formula, space group, method, bulk modulus [GPa], measured
Ni2AgCu3, No. 6, EAM (force field), 102, -
PdFe, No. 166, MACE-MPA-0 (machine-learned potential), 164, -
cubic perovskite GeTiO3, -, DFT (PBEsol), 198, -
rock-salt KF, -, PW91, 30, bulk modulus = 31.8 GPa
W6PtAg, No. 200, PET-OMat-S (machine-learned potential), 258, -
HfTaNb2N4, P4/mmm, SevenNet-0 (machine-learned potential), 269, -
InB5As2Sb4, No. 156, PET-MAD-S 1.6 (machine-learned potential), 93, -
Zn2SeTe, P3m1, PET-MAD-S 1.6 (machine-learned potential), 53, -